Simulation summary

six-coordinate site of α-AlF3(01-12), ligand transfer F* + Si(CH3)4 → CH3* + SiF(CH3)3, which hands CH3 to a top Al atom (originally bonded to 6 F), 1.92 nm^2 surface supercell
functional: r2SCAN+rVV10
carbon-aluminum distance in the transition-state geometry, for the bond that forms: 2.01 Å
silicon-fluorine distance in the transition-state geometry, for the bond that forms: 2.42 Å
r(Si-C) at the TS, bond broken: 2.68 Å
F-Al distance at the transition state, a bond that the reaction breaks, shorter of two: 1.69 Å
r‡(F-Al), longer of two cleaved bonds: 4.17 Å
ν_imag of the transition state (lower bound): 97 cm-1

a-Al2O3 surface, F surface density 7.2 nm⁻², ligand transfer F* + AlCl(CH3)2 → CH3* + AlFCl(CH3), which hands CH3 to a top Al atom (originally bonded to 2 O and 2 F), 1.11 nm^2 surface supercell
functional: r2SCAN+rVV10
remark: one patch of a glass that a learned potential made; the surface is metastable, as it has a lower form
carbon-aluminum distance in the transition-state geometry, for the bond that forms: 1.98 Å
aluminum-fluorine distance in the transition-state geometry, for the bond that forms: 1.69 Å
r(Al-C) at the TS, bond broken: 2.81 Å
r(F-Al) at the TS, bond broken: 1.97 Å
ν_imag of the transition state (lower bound): 101 cm-1